When Y2Bi12HfOsO24 [R-3, #148] is calculated with r2SCAN meta-GGA, the magnetic moment is 0.00 μB/atom. When AlB2-type VB2 [P6/mmm, #191] is calculated with revTPSS, the magnetic moment is 0.00 μB/atom. When TeSeO4 [P21, #4] is calculated with r²SCAN+rVV10, the magnetic moment is 0.00 μB/atom. We ran r2SCAN meta-GGA on Ni6Ru7Al12Te [P-4m2, #115] and found that its magnetic moment is 0.00 μB/atom. We ran r²SCANh on UHf22SnO24N16 [P1, #1] (remark: the magnetic order is undecided) and found that its magnetic moment is 0.03 μB/atom. We ran r²SCAN+rVV10 on Cs2UO4 [Pbam] and found that its magnetic moment is 0.00 μB/atom. We ran r2SCAN meta-GGA on Hf11N12 [P-3m1] and found that its magnetic moment is 0.00 μB/atom. We ran r²SCAN+U on Li3NiFeSc3O8 [P2] (remark: the magnetic order is undecided) and found that its magnetic moment is 0.12 μB/atom. We ran r2SCAN meta-GGA on ZrCoGe [Pnma] and found that its magnetic moment is 0.00 μB/atom. We ran r²SCAN+rVV10 on Ru2Se3S [P21] and found that its magnetic moment is 0.00 μB/atom. We ran r2SCAN meta-GGA on TaAgAl [P4/nmm, #129] and found that its magnetic moment is 0.00 μB/atom. When Ta7PtB8 [Pmmn] is calculated with r2SCAN meta-GGA, the magnetic moment is 0.00 μB/atom. We ran r2SCAN meta-GGA on L21 Co2HfGa and found that its magnetic moment is 0.00 μB/atom. As measured, it has a saturation moment per atom of 0.135 μB (L2_1). We ran r2SCAN meta-GGA on LaPtSb [F-43m, #216] and found that its magnetic moment is 0.00 μB/atom. When Sb2SBr4 [P1, #1] is calculated with r²SCAN+rVV10, the magnetic moment is 0.00 μB/atom. We ran r²SCAN+rVV10 on Li3W2N5 [Cmc21] and found that its magnetic moment is 0.00 μB/atom. We ran r²SCAN+U on NiFeTi2O6 [P1] and found that its magnetic moment is 0.00 μB/atom. We ran r²SCAN+rVV10 on Ba2ScS3 [C2/m, #12] and found that its magnetic moment is 0.00 μB/atom. When Pr2ScNbO7 [Imma, #74] is calculated with r2SCAN meta-GGA (remark: 4f moments left out), the magnetic moment is 0.00 μB/atom. When PbO2 [P4/nmm] is calculated with r2SCAN meta-GGA, the magnetic moment is 0.00 μB/atom. We ran r²SCAN+U on RbBaBiF6 [P3, #143] and found that its magnetic moment is 0.00 μB/atom. We ran DFT (PBEsol) on Co2BeAl [Fm-3m, #225] and found that its magnetic moment is 0.00 μB/atom. We ran r²SCAN+rVV10 on CsHf2Ge2As2 [I4/mmm, #139] and found that its magnetic moment is 0.00 μB/atom. We ran r²SCAN+rVV10 on GdSb17As6TeS35 [P1, #1] (remark: the magnetic order is undecided) and found that its magnetic moment is 0.12 μB/atom.